Q: What does PBEsol give for Zn2K3RbAs2H2 [Pm] (under uniaxial strain of -1.2% in the [001] direction)?
A: The static dielectric constant κ is 10.

Task: estimate the HSE06 result for CdMgSSe [R3m] (biaxial ε_∥ = -1.5%, (0001) plane).
Answer: atomic volume 25 A^3/atom

Q: What does LDA give for TaNb2HfC4 [P2/m]?
A: The E_form is -0.8 eV per atom.

Q: What does LDA give for AlRuCl6 [R-3m] (under uniaxial strain of +1% in the [0001] direction) (remark: not the ground state)?
A: The magnetic moment is 0.0 μB per atom.